At the r2SCAN level, Sc$_{5}$Zr$_{4}$N$_{10}$ in P-1 shows a volume of 12 Å³/atom.

According to r2SCAN+rVV10, ScMn2Ga5 in I4/mmm has a shear modulus of 67 GPa and a Young's modulus of 160 GPa.

According to G0W0 from r2SCAN (with r2SCAN's spin-orbit coupling added), ZnAlAsSe in R3m has a calculated least direct gap by G0W0 with spin-orbit coupling of 2.75 eV and a calculated excess of the least direct gap over the band gap by G0W0 with spin-orbit coupling of 0.00 eV.

At the r2SCAN+rVV10 level, Bi12TiO20 in I23 shows a formation energy of -1.5 eV/atom.

According to r2SCAN, silver pyrotungstate (Ag$_{2}$W$_{2}$O$_{7}$) in P-1 has a density of 7.68 g/cm³, an energy above competing phases of -7 meV/atom and a cohesive energy of 5.52 eV/atom.

At the r2SCAN+rVV10 level, Ba$_{2}$NF in R-3m shows a calculated band gap of 1.1 eV.

At the r2SCAN level, BiPdSe in P2$_{1}$3 shows a volume of 23 Å³/atom.

At the r2SCAN level, brownmillerite-type Sr$_{2}$MnGaO$_{5}$ shows a shear modulus of 63 GPa and a Young's modulus of 161 GPa.

According to the study of a defect (r2SCAN, against HSE06's band edges), interstitial Li in Zn2SiO4 in I-42d has a defect's formation energy in mid-gap, under the growth that favours it of 0.50 eV and an interstitial's formation energy in mid-gap, from its element of -1.61 eV.

At the GW (G0W0 from r2SCAN) level, Rb$_{2}$Ca$_{2}$O$_{3}$ in P2$_{1}$/c (start: r²SCAN) shows a calculated band gap of 4.7 eV.

At the r2SCANh level, Rb$_{3}$V$_{5}$O$_{14}$ in P31m shows a net magnetic moment of 0.0 μB/atom.

According to r2SCAN+rVV10, the (01-15) surface of ScSn6Te8 in R-3 has an ionization energy of 5.0 eV.

At the r2SCAN level, C14 TiZn$_{2}$ in P6$_{3}$/mmc shows a largest atomic moment of 1.09 μB, a magnetisation of 0.36 T, a size of the spin polarisation at Fermi level of 5 % and a lead of parallel spins over the best other order of 51 meV per magnetic atom.

At the r2SCAN level, a (103)-oriented Ti$_{3}$CO$_{2}$ surface in Fddd shows a work function of 2.5 eV.

At the RPA, on RPBE's structures level, the (111) surface of Ti2CuGa in P4/mmm shows an adsorption energy of CO in the RPA of -1.45 eV.

According to r2SCAN+rVV10, IrAsTe in P213 has a calculated band gap of 1.0 eV.

At the r2SCAN+rVV10 level, BaAu$_{3}$In$_{3}$ in Pmmn shows a formation energy of -0.6 eV/atom.

At the r2SCAN level, Fe5Al4Si in C2/m shows a volume of 12 Å³/atom.

At the r2SCAN+rVV10 level, Bi3InTe6 in Cm shows a shear modulus of 15 GPa and a Young's modulus of 39 GPa.

According to an optimally tuned hybrid (PBE-based, with a spin-orbit correction), CsCuO in Cmcm has a calculated excess of the least direct gap over the band gap, by the optimally tuned hybrid of 0.02 eV.

At the r2SCAN, against HSE06's band edges level, interstitial O in SnS2 in Fd-3m shows a defect's donor level, below the conduction-band bottom of 1.32 eV and a defect's deepest level, from the nearer band edge of 0.76 eV.

According to r2SCAN, Ti$_{3}$IrN in Imma has a density of 8.56 g/cm³, an energy above competing phases of -41 meV/atom, a cohesive energy of 6.50 eV/atom and a states at Fermi level of 0.34 per eV per atom.

According to r2SCAN, Ti$_{3}$N$_{2}$ in C2/m has a volume of 11 Å³/atom.

At the r2SCAN level, a (100)-oriented CuAlSnSe$_{4}$ surface in I-4 shows an ionization energy of 5.7 eV.

At the optB86b-vdW level, Ge$_{7}$CF$_{32}$ in I-43m shows a volume of 16 Å³/atom.

According to r2SCAN+U+rVV10, Li$_{3}$Ni$_{5}$O$_{10}$ in P1 has a formation energy of -1.2 eV/atom.

According to PBEsol, Sc$_{4}$Ge$_{2}$C in I4/mmm has a volume of 18 Å³/atom.

According to HSE06, La$_{2}$MgPdO$_{6}$ in P2$_{1}$/c has a net magnetic moment of 0.0 μB/atom.

At the B3LYP level, NaBa7W8O32 in I-4 shows a formation energy of -2.8 eV/atom.

According to r2SCAN, a (0001)-oriented eta-Fe$_{5}$Si$_{3}$ surface has a work function of 4.0 eV.

According to r2SCAN, YAlN$_{2}$ in Pmc2$_{1}$ has a density of 4.32 g/cm³, an energy above competing phases of 234 meV/atom and a cohesive energy of 5.88 eV/atom.

According to r2SCAN+rVV10, Hg$_{3}$BeTe$_{4}$ in P-43m has a density of 7.46 g/cm³, an energy above competing phases of 28 meV/atom and a cohesive energy of 2.22 eV/atom.